DFT results

formula & symmetry & case & theory & remark & surface formation energy [J/m^2] \\
\hline
Au$_{2}$SbTe & R$\bar{3}$m & (11$\bar{2}$0)-oriented surface, 4.0 Å thick film & r²SCAN+SOC & - & 0.6 \\
Hf$_{2}$NiPtSi$_{2}$ & R3m & (11$\bar{2}$0)-oriented surface, 6.3 Å thick film & PBEsol & - & 2.3 \\
Ti3PdAl2 & Cmmm & (100) surface, 9.5 Å film & SevenNet-0 (machine-learned potential) & - & 1.7 \\
Hf$_{2}$Se$_{3}$ & C2/c & (010)-oriented surface, 5.6 Å thick film & LDA & doubtful: it includes the strain energy of another functional's geometry & 0.9 \\
Br$_{6}$Cs$_{2}$Ta & Fm$\bar{3}$m & (110)-oriented surface, 15.1 Å thick film & MACE-MPA-0 (machine-learned potential) & - & 0.1 \\
IrSnSrZn & R3m & (11$\bar{2}$0)-oriented surface, 8.8 Å thick film & MACE-MPA-0 (machine-learned potential) & - & 0.7 \\
AtBaBiSr & R3m & (11$\bar{2}$0)-oriented surface, 7.5 Å thick film & PBEsol & - & 0.5 \\
LaPdPt$_{2}$Si$_{2}$ & P$\bar{3}$m1 & (10$\bar{1}$0)-oriented surface, 10.9 Å thick film & HSE06 & doubtful: it includes the strain energy of another functional's geometry & 1.7 \\
Ag$_{3}$Al & P$\bar{6}$m2 & (11$\bar{2}$0)-oriented surface, 7.2 Å thick film & HSE06 & doubtful: it includes the strain energy of another functional's geometry & 0.9 \\
Ru$_{2}$SnU$_{2}$ & P4/mbm & (100)-oriented surface, 7.5 Å thick film & PBEsol & - & 1.9 \\
Ga$_{2}$HfPd & Pnma & (100)-oriented surface, 13.0 Å thick film & rev-vdW-DF2 & doubtful: it includes the strain energy of another functional's geometry & 1.9 \\
Al$_{3}$La$_{3}$Si & Imm2 & (010)-oriented surface, 4.4 Å thick film & PET-MAD-S 1.6 (machine-learned potential) & - & 1.2 \\
Al$_{2}$Ir & P$\bar{6}$2m & (10$\bar{1}$0)-oriented surface, 6.1 Å thick film & HSE06 & doubtful: it includes the strain energy of another functional's geometry & 2.0 \\
Ga3As2Sb & Cmc21 & (110) surface, 12.1 Å film & r2SCAN & - & 0.5 \\
As$_{2}$Li$_{4}$Sr & R$\bar{3}$m & (11$\bar{2}$0)-oriented surface, 8.7 Å thick film & SCAN & doubtful: it includes the strain energy of another functional's geometry & 0.8 \\
Au$_{2}$CuMg$_{3}$Y$_{3}$ & P$\bar{6}$2m & (10$\bar{1}$0)-oriented surface, 13.0 Å thick film & r2SCAN & - & 1.3 \\